crystal; case; method; computed E_gap (at the transition state) [eV]
wurtzite-structure GaN with 16.7% of its cation sites occupied by Y; (0001) film at -1% biaxial strain, one quasi-random Ga40Y8N48 cell, lowest unconstrained path found for polarization reversal in 48 formula units; HSE06 on r2SCAN+rVV10 geometries; 3.01